Calculated properties

| formula | space group | system | functional | result |
|---|---|---|---|---|
| GaNbS4 | P2/m, #10 | -1.5% equibiaxial strain in (100) | PET-OMAD-S+D3(BJ) (machine-learned potential) | volume per atom 17.8 Å³/atom |
| NaNi2BiO4 | P4/nmm, #129 | - | PBE+U | cell parameter a 7.422 Å; unit-cell edge length c 4.364 Å |